Calculated properties

At the transition-state theory with Eckart tunneling on ωB97M-V//ωB97X-D3(BJ) level, the gas-phase protolysis Zn(C2H5)2 + N2H4 → Zn(NH2NH)(C2H5) + C2H6 (remark: this method missed its lab check on rates) shows a high-pressure-limit log₁₀(reaction efficiency per collision) at 100 °C of -18.1, a high-pressure-limit log₁₀(reaction efficiency per collision) at 200 °C of -15.5, a high-pressure-limit log₁₀(reaction efficiency per collision) at 300 °C of -13.8 and a high-pressure-limit log₁₀(reaction efficiency per collision) at 400 °C of -12.5.